Simulation summary

Ga₃Al₂P₃S₃ (No. 25), Ga-on-Al antisite by r2SCAN with HSE06 band edges -> emission FWHM at 300 K for electron capture in charge state +1 0.44 eV
BeGeSb₂ (No. 122), (001) slab, half a plane of Sb termination above BeGe, from the bulk band edges by HSE -> ionisation energy 4.65 eV
monoclinic AlNbO4 (C2/m), (111) surface, ending in O over NbO and Al by r²SCAN -> calculated surface band gap 3.55 eV
3R-WS₂, S interstitial, optimal growth conditions for forming the defect by r2SCAN+rVV10 with HSE06 band edges -> defect formation enthalpy with the Fermi energy at midgap 3.43 eV
BiScS₃ (No. 11), Sn-for-Bi substitution by r2SCAN+rVV10 with HSE06 band edges -> unpaired electron number in the q = +1 state 0.00, unpaired electron number in the q = 0 state 1, unpaired electron number in the q = -1 state 0.00
SrMg₂S₃ (No. 164), Sr-on-Mg antisite, optimal growth conditions for forming the defect by r2SCAN with HSE06 band edges -> defect formation enthalpy with the Fermi energy at midgap 0.45 eV
KHTeOF4 (P21), (10-1) surface, ending in half a plane of F over half a plane of F and Te, from the bulk band edges by HSE -> electron affinity 1.67 eV
Y₃IrO₆ (No. 148), O interstitial by r2SCAN with HSE06 band edges (remark: further charges may be stable) -> ZPL position for electron capture by a center of charge -1 2.56 eV, reorganization energy for electron capture by the q = -1 defect 1.37 eV, emission peak energy for radiative electron capture in charge state -1 1.19 eV, emission FWHM at 300 K for electron capture in charge state -1 0.68 eV